Within r2SCAN0, Ba<sub>7</sub>Sr<sub>8</sub>CaO<sub>32</sub> (space group P1) is found to have a mean atomic volume of 15 Å^3/atom.

SnAgLa<sub>3</sub>Se<sub>7</sub> (space group P6<sub>3</sub>) was studied in r2SCAN+rVV10, where its mean atomic volume equals 27 Å^3/atom.

ZnHgMg<sub>2</sub>S<sub>4</sub> (space group I-42m) was studied in r2SCAN+rVV10, where its mean atomic volume equals 22 Å^3/atom.

ZnPt<sub>5</sub>Pd<sub>2</sub> (space group I4/mmm) was studied in r²SCAN, where its mean atomic volume equals 15 Å^3/atom.

In2BiS (space group I41/amd) was studied in r2SCAN+rVV10, where its mean atomic volume equals 26 Å^3/atom.

Within r²SCAN, GaInN<sub>2</sub> (space group Pmc2<sub>1</sub>) is found to have a mean atomic volume of 13 Å^3/atom.

Within r²SCAN, Mg2Mn3O8 (space group C2/m) is found to have a mean atomic volume of 10 Å^3/atom.

Within BEEF-vdW, SnZrCu<sub>2</sub> (space group P6<sub>3</sub>/mmc) is found to have a mean atomic volume of 17 Å^3/atom.

Within r2SCAN+rVV10, Tl16Hg7WTe16 (space group Cm) is found to have a mean atomic volume of 33 Å^3/atom.

Rh<sub>2</sub>Cr<sub>2</sub>N (space group R-3m) was studied in r2SCAN+rVV10, where its mean atomic volume equals 11 Å^3/atom.

Within HSE, Be<sub>15</sub>Ge<sub>16</sub>BiP<sub>32</sub> (space group P-4) is found to have a mean atomic volume of 18 Å^3/atom.

MnMg<sub>3</sub>O<sub>4</sub> (space group C2/m) was studied in r2SCAN+U, where its mean atomic volume equals 10 Å^3/atom.